{"compound": "ABC-type thermal ALD of Ir on Ir(111) (A = IrCp(CO)2, B = O2, C = H2)", "system": "doses: 10 Pa for 2 s then 100 Pa for 10 s then 100 Pa for 10 s, with 5 s purges", "method": "a mean-field microkinetic model on rev-vdW-DF2 (worse than guessing on published processes)", "remark": "this model missed its lab check; the precursor already loosens a ligand as it lands; the model has no sink for the precursor's carbon, so any that stays limits growth; no growth of Ir, with solid C favoured; that may be false, as this functional puts deposition too far uphill", "net growth per cycle of iridium at a deposition temperature of 100 °C [atoms/nm²]": 0.00}